monoclinic arsenic triselenide in P2_1/c, monoclinic, Ni replacing As (Ni_{As}), Wyckoff site 4e with 3 Se neighbors at an average distance of 2.42 Å, chemical potentials set to those of the pure elements / rev-vdW-DF2 with HSE06 band edges (remark: not checked against measurements) / formation energy with Fermi level in mid gap 0.98 eV / most stable charge with Fermi level in mid gap 0.00 e
zinc blende ZnS in F-43m, cubic, Bi replacing S (Bi_{S}), Δμi = 0 for all elements, relative to the elemental phases / r2SCAN with HSE06 band edges (remark: not checked against measurements) / formation energy with Fermi level in mid gap 4.18 eV / most stable charge with Fermi level in mid gap 0.00 e
ordered Mg0.125Zn0.875Se in F-43m, cubic, Re replacing Zn (Re_{Zn}), chemically ordered alloy, 4b position with a first shell of 4 Se at a mean radius of 2.47 Å, each μ fixed at its elemental-phase value / r2SCAN with HSE06 band edges (remark: not checked against measurements) / formation energy with Fermi level in mid gap 4.33 eV / most stable charge with Fermi level in mid gap 1 e
ordered AlSb0.5As0.5 in P-4m2, tetragonal, Mn interstitial (Mn_{i}), ordered alloy, chemical potentials referenced to the elemental phases / HSE06 (remark: a lower state may be missing; a hybrid suits this metal reservoir poorly; not checked against measurements) / formation energy with Fermi level in mid gap 0.74 eV / most stable charge with Fermi level in mid gap 2 e / formation energy with Fermi level at valence band top (charge +2) -0.60 eV / formation energy with Fermi level at valence band top (charge +1) 0.26 eV
ordered Ga0.5Al0.5Sb in P-4m2, tetragonal, Cr replacing Al (Cr_{Al}), ordered alloy, chemical potentials referenced to the elemental phases / r2SCAN+rVV10 with HSE06 band edges (remark: not checked against measurements) / formation energy with Fermi level in mid gap 1.77 eV / most stable charge with Fermi level in mid gap 0.00 e
ordered Hf0.5Zr0.5O2 in P-1, triclinic, Mn interstitial (Mn_{i}), ordered alloy, chemical potentials referenced to the elemental phases / rev-vdW-DF2 with HSE06 band edges (remark: a lower state may be missing; not checked against measurements) / formation energy with Fermi level in mid gap 1.09 eV / most stable charge with Fermi level in mid gap 2 e
LiNbO3-type lithium tantalate, Nb replacing Li (Nb_{Li}), Δμi = 0 for all elements, relative to the elemental phases / r2SCAN with HSE06 band edges (remark: an unsure finite-size correction; not checked against measurements) / formation energy with Fermi level in mid gap -2.50 eV / most stable charge with Fermi level in mid gap 4 e
1T-hafnium disulfide in P-3m1, trigonal, Pd replacing Hf (Pd_{Hf}), Δμi = 0 for all elements, relative to the elemental phases / r2SCAN+rVV10 with HSE06 band edges (remark: not checked against measurements) / formation energy with Fermi level in mid gap 5.37 eV / most stable charge with Fermi level in mid gap 0.00 e
MgZnO2 in Pmc21, Cr on Mg's site, an ordered alloy, with the pure elements as reservoirs / HSE06 (remark: a hybrid suits this metal reservoir poorly; not checked against measurements) / formation energy with Fermi level in mid gap 1.35 eV / most stable charge with Fermi level in mid gap 1 e / formation energy with Fermi level at valence band top (charge +2) -2.44 eV / formation energy with Fermi level at valence band top (charge +1) -0.59 eV / formation energy with Fermi level at valence band top (charge 0) 2.67 eV
zinc blende indium antimonide in F-43m, cubic, Rh replacing In (Rh_{In}), Δμi = 0 for all elements, relative to the elemental phases / HSE06 (remark: an unsure finite-size correction; a hybrid suits this metal reservoir poorly; not checked against measurements) / formation energy with Fermi level in mid gap 1.27 eV / most stable charge with Fermi level in mid gap 0.00 e / formation energy with Fermi level at valence band top (charge 0) 1.27 eV
ordered AlSb0.125As0.875 in F-43m, cubic, Ge replacing As (Ge_{As}), ordered alloy, Wyckoff 24g, coordinated by 4 Al at an average 2.47 Å, chemical potentials set to the elemental phases (all Δμ = 0) / rev-vdW-DF2 with HSE06 band edges (remark: not checked against measurements) / formation energy with Fermi level in mid gap 1.56 eV / most stable charge with Fermi level in mid gap -1 e
zirconium silicate in I4_1/amd, tetragonal, Bi replacing Si (Bi_{Si}), Δμi = 0 for all elements, relative to the elemental phases / rev-vdW-DF2 with HSE06 band edges (remark: not converged with the cell's size; not checked against measurements) / formation energy with Fermi level in mid gap 8.97 eV / most stable charge with Fermi level in mid gap -1 e